When SbGaN2 (R-3m) is calculated with r2SCAN meta-GGA, the lowest optical phonon at the zone centre (negative if imaginary) is -245.6 cm⁻¹.

We ran MACE-MPA-0 (machine-learned potential) on BaBiSe3 (P-1) and found that its lowest optical phonon at the zone centre (negative if imaginary) is -117.7 cm⁻¹.

When ScMn3Pt12 (P4/mmm) is calculated with MACE-MPA-0 (machine-learned potential), the lowest optical phonon at the zone centre (negative if imaginary) is 49.56 cm⁻¹.

When Tl2NaSmCl6 (Fm-3m) is calculated with PET-OMat-S (machine-learned potential), the lowest optical phonon at the zone centre (negative if imaginary) is -63.96 cm⁻¹.

We ran SevenNet-l3i5 (machine-learned potential) on YSiNO2 (Imma) and found that its lowest optical phonon at the zone centre (negative if imaginary) is -161.5 cm⁻¹.

We ran vdW-DF2 on In2Al4As3Bi3 (P3m1) and found that its lowest optical phonon at the zone centre (negative if imaginary) is 24.44 cm⁻¹.

We ran PET-OMat-S (machine-learned potential) on SnSi6C3Ge4 (Cm) and found that its lowest optical phonon at the zone centre (negative if imaginary) is 45.57 cm⁻¹.

We ran PET-OMat-S (machine-learned potential) on Li2SiSO6 (R3) and found that its lowest optical phonon at the zone centre (negative if imaginary) is 280.6 cm⁻¹.

We ran PET-OMat-S (machine-learned potential) on Cd4S2SeTe (R3m) and found that its lowest optical phonon at the zone centre (negative if imaginary) is 25.85 cm⁻¹.

We ran PET-OMat-S (machine-learned potential) on USi2 (Cmmm) and found that its lowest optical phonon at the zone centre (negative if imaginary) is -53.52 cm⁻¹.

When Sc2Ni2Se7 (Fd-3m) is calculated with PET-OMAD-S (machine-learned potential), the lowest optical phonon at the zone centre (negative if imaginary) is 50.72 cm⁻¹.

When K2PdH3Cl (Amm2) is calculated with DFT (PBEsol), the lowest optical phonon at the zone centre (negative if imaginary) is 85.36 cm⁻¹, the mean electronic relative permittivity is 3.404, the onset of strong absorption (10 per μm) is 2.440 eV, the reflectance at 589 nm is 15.49 %, the refractive index at 589 nm is 2.298 and the extinction coefficient at 589 nm is 0.005.

When KLi2IrH6 (P-3m1) is calculated with DFT (PBEsol), the lowest optical phonon at the zone centre (negative if imaginary) is -338.5 cm⁻¹, the mean electronic relative permittivity is 3.087, the long-wavelength refractive index (mean over directions) is 1.757 and the birefringence (extraordinary less ordinary index) is -0.174.

When Cr2FePtNi2 (P4mm) is calculated with MACE-MPA-0 (machine-learned potential), the lowest optical phonon at the zone centre (negative if imaginary) is 84.83 cm⁻¹.

We ran PET-OMat-S (machine-learned potential) on YRu4Pb6 (I-42m) and found that its lowest optical phonon at the zone centre (negative if imaginary) is 29.27 cm⁻¹.

We ran MACE-MPA-0 (machine-learned potential) on Sr2CaBN3 (P4/mmm) and found that its lowest optical phonon at the zone centre (negative if imaginary) is -29.74 cm⁻¹.

When C7H4NiO2S7 (C2/c) (under 4 GPa) is calculated with r²SCAN+D3(BJ), the lowest optical phonon at the zone centre (negative if imaginary) is 52.31 cm⁻¹.

We ran PET-OMat-S (machine-learned potential) on Cd3Zn8 (C2/m) and found that its lowest optical phonon at the zone centre (negative if imaginary) is 29.41 cm⁻¹.

When RuRhNiAg (Cmm2) is calculated with PET-OMat-S (machine-learned potential), the lowest optical phonon at the zone centre (negative if imaginary) is -119.4 cm⁻¹.

We ran EAM (force field) on FePd3Au (Cmcm) and found that its lowest optical phonon at the zone centre (negative if imaginary) is 69.96 cm⁻¹.

When Fe5BGe2 (I4/mcm) is calculated with DFT (PBEsol), the lowest optical phonon at the zone centre (negative if imaginary) is -131.4 cm⁻¹.

When C24H10F24N10Rh2 (P-1) is calculated with SevenNet-l3i5+D3(BJ) (machine-learned potential), the lowest optical phonon at the zone centre (negative if imaginary) is 19.65 cm⁻¹.

When MgInFeCl6 (P312) is calculated with MACE-MPA-0 (machine-learned potential), the lowest optical phonon at the zone centre (negative if imaginary) is 47.13 cm⁻¹.

When Sc4Al3Ge (Pmm2) is calculated with MACE-MPA-0 (machine-learned potential), the lowest optical phonon at the zone centre (negative if imaginary) is 75.92 cm⁻¹.

We ran PET-OMat-S (machine-learned potential) on LiMgSeH (R-3m) and found that its lowest optical phonon at the zone centre (negative if imaginary) is -209.1 cm⁻¹.

We ran MACE-MPA-0 (machine-learned potential) on Cu2ZnSiO4 (C2/m) and found that its lowest optical phonon at the zone centre (negative if imaginary) is 100.6 cm⁻¹.

When PdS (P63/mmc) is calculated with r2SCAN meta-GGA, the lowest optical phonon at the zone centre (negative if imaginary) is 85.97 cm⁻¹.

When cooperite (PtS) (biaxial ε_∥ = -0.75%, (001) plane) is calculated with PET-OMAD-S (machine-learned potential), the lowest optical phonon at the zone centre (negative if imaginary) is 105.2 cm⁻¹.

When C8H5NiS5 (P21) (under 3 GPa) is calculated with rVV10, the lowest optical phonon at the zone centre (negative if imaginary) is 30.24 cm⁻¹.

When Fe2Al2Si (P-3m1) is calculated with DFT (PBEsol), the lowest optical phonon at the zone centre (negative if imaginary) is 181.6 cm⁻¹.

We ran PET-OMAD-S (machine-learned potential) on CaWAs3 (C2/m) and found that its lowest optical phonon at the zone centre (negative if imaginary) is 53.43 cm⁻¹.

When Rb2LiPF6 (Fm-3m) is calculated with PET-MAD-S 1.6+D3(BJ) (machine-learned potential), the lowest optical phonon at the zone centre (negative if imaginary) is -237.2 cm⁻¹.